Crystal; Case; Functional; N effective coordination number; Average bond length l_av of N [angstrom]
wurtzite Al0.75Sc0.25N with La on 2.08% of the cation sites; stress-free, one quasi-random Al35Sc12LaN48 cell; r2SCAN+rVV10; 3.8; 1.935
(Ca, Si) co-doped layered hexagonal GaN with 8.33% Ca and 8.33% Si on the cation sites, layers held flat; stress-free, one quasi-random Ga40Ca4Si4N48 cell; r2SCAN+rVV10; 3.7; 1.960
Al0.83Sc0.17N:Y (16.7 cat%), layered hexagonal structure with the layers fixed flat; stress-free, one quasi-random Al32Sc8Y8N48 cell; r2SCAN+rVV10; 4.2; 2.020
rs-Al0.75Sc0.25N with 18.8% Si and 6.25% charge-compensating vacancies on the cation sites; stress-free, one quasi-random Al24Sc12Si9N48 cell; r2SCAN+rVV10; 4.9; 2.015
P21/c ZrO2 co-doped with 3.12% Ta on the cation sublattice and 1.56% N on the anion sublattice; stress-free, one quasi-random Zr31TaO63N cell; r2SCAN+rVV10; 3.6; 2.127
zinc- and titanium-codoped wurtzite AlN, with 8.33% and 8.33% of cation sites occupied, respectively; (0001) film at 0% biaxial strain, one quasi-random Al40Zn4Ti4N48 cell; r2SCAN+rVV10; 3.9; 1.900
GaN in the NaCl (B1) structure containing 4.17% zinc and 2.08% niobium on the metal sites; stress-free, one quasi-random Ga45Zn2NbN48 cell; r2SCAN+rVV10; 5.9; 2.109
(Sr, Ti) co-doped layered hexagonal GaN with 12.5% Sr and 12.5% Ti on the cation sites, layers held flat; stress-free, one quasi-random Ga36Sr6Ti6N48 cell; r2SCAN+rVV10; 3.4; 1.973
rs-Ga0.75Sc0.25N with 8.33 cation% B; stress-free, one quasi-random Ga32Sc12B4N48 cell; r2SCAN+rVV10; 4.0; 1.951